Simulation summary

tantalum disulphide, ultrathin sheet by PBE+D3(BJ) -> theoretical bandgap 0.00 eV